Calculations on P on Si's site near the interface of nitrided SiO2 on the polar faces of 4H-SiC (0.7 Å into 4H-SiC from interface 1, Si face (0001) of 4H-SiC against nitrided SiO$_{2}$) with TASK (remark: one site in one model; shallow levels aren't counted) yield a stable charge with the Fermi level at the VBM of 4H-SiC of 1 e and a stable charge with the Fermi level at the CBM of 4H-SiC of -1 e.